Calculated properties

According to rev-vdW-DF2, SiBr2Cl2* → SiBr2Cl* + Cl* on Si-terminated HfSi(210) (b < c < a) (remark: this method missed its lab check; the saddle is mainly another motion than the bond's breaking) has an activation barrier from the adsorbed reactant of 0.27 eV and an energy of the transition state relative to the gas-phase reactant of -0.57 eV.
According to optB88-vdW//rev-vdW-DF2, the elementary step *BOC(CF3)(CHC(CF3)(O)) → *hfac + *B over Ir(100) (hfac: hexafluoroacetylacetonate) (remark: the same calculation in rev-vdW-DF2 missed its lab check) has an activation barrier from the adsorbed reactant of 1.12 eV.
At the RPBE//rev-vdW-DF2 level, the reaction Al(acac)(CH3)2* → Al(CH3)2* + acac* on Al/Cu-terminated θ-CuAl2(101) (acac: acetylacetonate) (remark: the barrier may be far too high, as the path may not begin at the reactant's lowest pose; DFT didn't follow the whole path; the reactant is unbound in this method, so this means little) shows an activation barrier from the adsorbed reactant of 0.50 eV.
According to rev-vdW-DF2, the reaction Rh(EtCp)(chd)* → Rh(cyclo[C(CHCH3)CHCHCHCH])(chd)* + H* on Rh(211) precovered with 11.2 H per nm² (1.78 nm² cell, chd: 1,3-cyclohexadiene) (remark: this method missed its lab check on clean surfaces' barriers) has an activation barrier from the adsorbed reactant of 0.54 eV and an energy of the transition state relative to the gas-phase reactant of -2.32 eV.
According to optB88-vdW//rev-vdW-DF2, the reaction iPr-dad* → CH3CH(CH3)NCHCNCH(CH3)CH3* + H* on Co/Si-terminated CoSi2(110) (iPr-dad: 1,4-diisopropyl-1,4-diazabutadiene) (remark: the same calculation in rev-vdW-DF2 missed its lab check) has an activation barrier from the adsorbed reactant of 0.55 eV and an energy of the transition state relative to the gas-phase reactant of -2.19 eV.
At the rev-vdW-DF2 level, the splitting of CH2CCH* into CH2C* and CH* on the Ni2Al3(10-11) surface with aluminum as the outermost layer (remark: this method missed its lab check; a much lower path may exist) shows an activation barrier from the adsorbed reactant of 1.96 eV.
At the r2SCAN+rVV10//rev-vdW-DF2 level, the reaction Ru(chd)(CO)3* → Ru(chd)(CO)2* + CO* on Al-terminated RuAl(100) precovered with 1.9 CH3CH(CH2)CH3 per nm² (1.61 nm² cell, chd: 1,3-cyclohexadiene) (remark: the same calculation in rev-vdW-DF2 missed its lab check on clean surfaces' barriers; DFT didn't follow the whole path) shows an activation barrier from the adsorbed reactant of 0.34 eV and an energy of the transition state less that on the clean surface, both relative to the gas of -0.19 eV.
At the RPBE//rev-vdW-DF2 level, the reaction Mo((CH3)3CN)2Cl2* → Mo((CH3)3CN)2Cl* + Cl* on Mo(110) precovered with 6.8 Cl per nm² (slab cell with a surface area of 1.75 nm²) (remark: a ligand has nearly left the adsorbed molecule; an earlier saddle may be higher; the reactant is unbound in this method, so this means little) shows an activation barrier from the adsorbed reactant of 0.21 eV.
At the RPBE//rev-vdW-DF2 level, the reaction Al(N(CH3)2)2(Me-amd)* → Al(N(CH3)2)2* + Me-amd* on Al/Cu-terminated η2-CuAl(001) (axes b < c < a) (Me-amd: N,N'-dimethylacetamidinate) (remark: the barrier may be too low, as DFT didn't follow the whole path) shows an activation barrier from the adsorbed reactant of 0.79 eV and an energy of the transition state relative to the gas-phase reactant of -0.09 eV.
At the r2SCAN+rVV10//rev-vdW-DF2 level, the decomposition of Al(CH3)3* to Al(CH3)2* + CH3* on Cl-covered Al/Co-terminated CoAl(110) at 6.6 Cl/nm² (slab cell with a surface area of 0.91 nm²) (remark: the same calculation in rev-vdW-DF2 missed its lab check on clean surfaces' barriers; the saddle has no imaginary mode on a rigid slab; the energy of spin polarization is rev-vdW-DF2's; the layer rearranges into a higher form than its reference, and a lower one may exist; the slab's lower magnetic state isn't used; DFT didn't follow the whole path) shows an activation barrier from the adsorbed reactant of 0.11 eV and a reverse activation barrier from the separately adsorbed products of 0.89 eV.
According to r2SCAN+rVV10//rev-vdW-DF2, surface reaction SiH3N(CH3)2* → N(CH3)2* + SiH3* over Si-terminated C54-phase TiSi2(111) pre-covered by 13.2 F atoms per square nanometre (slab cell with a surface area of 1.36 nm²) (remark: the same calculation in rev-vdW-DF2 missed its lab check on clean surfaces' barriers; the surface itself rearranges; the layer rearranges into a lower form than its reference; it may split as it lands; the layer has a lower arrangement that the search missed; the barrier may be too high, as the path starts above the reactants' lowest state; counts from the reactant's rearranged layer; the top may be too high, as its layer is in a higher form than the reactant's; the search may have missed a lower arrangement of the layer; may include a further rebuilding of the surface; the layer is metastable) has an activation barrier from the adsorbed reactant of 1.83 eV.
At the r2SCAN+rVV10//rev-vdW-DF2 level, the reaction Mo(CH3NCH2)* → Mo* + CH3NCH2* on Mo/Si-terminated tetragonal MoSi2(110) (remark: the same calculation in rev-vdW-DF2 missed its lab check; the saddle has no imaginary mode on a rigid slab) shows an activation barrier from the adsorbed reactant of 0.75 eV.
According to optB88-vdW//rev-vdW-DF2, NHN* → NH* + N* on Pt(111) (remark: the same calculation in rev-vdW-DF2 missed its lab check) has an activation barrier from the adsorbed reactant of 1.87 eV.
According to r2SCAN+rVV10//rev-vdW-DF2, the reaction Mo(PF3)5* → Mo(PF3)4* + PF3* on Mo/N-terminated β-Mo2N(001) (remark: the same calculation in rev-vdW-DF2 missed its lab check; the path may rise further; a lower path, on which other bonds change too, may exist; only an estimate, as no saddle converged) has an activation barrier from the adsorbed reactant of 0.52 eV.
According to optB88-vdW//rev-vdW-DF2, the decomposition of ScI3* to ScI2* + I* over Al/Sc-terminated Al3Sc(111) in the presence of preadsorbed atomic hydrogen (10.3 atoms/nm²) (slab cell with a surface area of 1.16 nm²) (remark: the same calculation in rev-vdW-DF2 missed its lab check on clean surfaces' barriers; the barrier may be too high, as the path starts above the reactants' lowest state; the saddle has no imaginary mode on a rigid slab) has an activation barrier from the adsorbed reactant of 0.81 eV, an energy of the transition state relative to the gas-phase reactant of -2.16 eV and an energy of the transition state less that on the clean surface, both relative to the gas of 0.78 eV.
According to RPBE//rev-vdW-DF2, (CH3)3CNH2* → CH3C(CH2)(CH3)NH2* + H* on Co(0001) has an activation barrier from the adsorbed reactant of 1.17 eV and an energy of the transition state relative to the gas-phase reactant of 1.05 eV.
At the rev-vdW-DF2 level, HCOOH* → COOH* + H* on ethylbenzene-precovered Ru(10-15) (1.8 molecules/nm²) (1.69 nm² cell, PhEt: ethylbenzene) (remark: this method missed its lab check on clean surfaces' barriers; an adsorbed state may be short-lived; the saddle is mainly another motion than the bond's breaking) shows an activation barrier from the adsorbed reactant of 0.13 eV.
According to RPBE//rev-vdW-DF2, the reaction CH2CHCHN(CH2)CH2* → CH2NCH2* + CH2CHCH* on Si-terminated NiSi2(111) precovered with 7.8 O per nm² (1.15 nm² cell) (remark: the surface itself rearranges; the layer rearranges into a lower form than its reference; an adsorbed state may be short-lived; the layer has a lower arrangement that the search missed; counts from the reactant's rearranged layer; the search may have missed a lower arrangement of the layer; may include a further rebuilding of the surface) has an activation barrier from the adsorbed reactant of 1.72 eV.
At the rev-vdW-DF2 level, the reaction cyclo[CH(CH2CH3)CH2CH2CH2CH2]* → cyclo[C(CH2CH3)CH2CH2CH2CH2]* + H* on Al-terminated NiAl(100) (remark: this method missed its lab check; further bonds break past the saddle) shows an activation barrier from the adsorbed reactant of 1.13 eV and an energy of the transition state relative to the gas-phase reactant of 0.58 eV.
According to optB88-vdW//rev-vdW-DF2, the reaction SiH3CH3* → SiH2CH3* + H* on Ni/Si-terminated NiSi(111) precovered with 5.2 CH3 per nm² (1.16 nm² cell) (remark: the same calculation in rev-vdW-DF2 missed its lab check on clean surfaces' barriers; DFT didn't follow the whole path) has an activation barrier from the adsorbed reactant of 0.72 eV, a reverse activation barrier from the separately adsorbed products of 0.61 eV and an energy of the transition state less that on the clean surface, both relative to the gas of 0.49 eV.
According to r2SCAN+rVV10//rev-vdW-DF2, scission of surface-bound SiF2N(CH3)2 into surface-bound N(CH3)2 and SiF2 on the Si/Ti termination of Ti5Si3(0001) (remark: the same calculation in rev-vdW-DF2 missed its lab check; run without spin, with rev-vdW-DF2's change with spin added; the program warned about an electronic state; the barrier may be too low, as DFT didn't follow the whole path) has an activation barrier from the adsorbed reactant of 1.42 eV.
At the RPBE//rev-vdW-DF2 level, Al(N(CH3)2)2(Cp)* → Al(N(CH3)2)2* + (Cp)* on the Al/Ir-terminated IrAl(110) surface (remark: an adsorbate's ring lies on the surface, and has nearly left its metal; the barrier may be too low, as DFT didn't follow the whole path) shows an activation barrier from the adsorbed reactant of 0.43 eV.
At the RPBE//rev-vdW-DF2 level, the reaction CHCC* → CCC* + H* on Al-terminated D023-ZrAl3(110) shows an activation barrier from the adsorbed reactant of 1.21 eV.
At the rev-vdW-DF2 level, the SiH2I2* → SiH2I* + I* step on Ni-terminated δ-Ni2Si(100), indexed with b < a < c, at an Si precoverage of 13.4 nm⁻² (slab cell with a surface area of 1.05 nm²) (remark: this method missed its lab check on clean surfaces' barriers; the surface itself rearranges; the saddle is mainly another motion than the bond's breaking) shows an activation barrier from the adsorbed reactant of 0.23 eV, a reverse activation barrier from the separately adsorbed products of 1.83 eV and an energy of the transition state relative to the gas-phase reactant of -0.40 eV.